[DFT (r2SCAN)] TiFe6Ge (P4/mmm): K0 = 147 GPa
[DFT (r2SCAN)] RbMnAtO6 (P312): electron DOS mass mde = 1.8 m_0, effective density of states for electrons at T = 300 K = 5.9e+19 cm^-3, gap to the next-higher conduction band in the same spin channel = 0.53 eV, effective hole mass for density of states calculations = 25 m_0, valence-band effective DOS at 300 K = 3.1e+21 cm^-3, separation of the two highest valence bands in the VBM spin channel = 0.13 eV